DFT results

reaction of W(CH3)6 with CH3OH to form W(CH3O)(CH3)5 and CH4 in the gas phase by ωB97X-D3(BJ) -> W-C distance (reacting bond in the first reactant) 2.13 Å, W-C Mayer bond order (reacting bond in the first reactant) 1.09, Hirshfeld charge on the W in the first reactant 0.64 e, H-O distance (reacting bond in the second reactant) 0.96 Å, H-O Mayer bond order (reacting bond in the second reactant) 0.98
gas-phase ligand exchange between WCl5 and Al(C2H5)3 to form W(C2H5)Cl4 and Al(C2H5)2Cl by ωB97X-D3(BJ) -> W-C distance (new bond in the first product) 2.08 Å, W-C Mayer bond order (new bond in the first product) 1.05, Hirshfeld charge on the W in the first product 0.52 e, Al-Cl distance (new bond in the second product) 2.11 Å, Al-Cl Mayer bond order (new bond in the second product) 1.14, Hirshfeld charge on the Al in the second product 0.56 e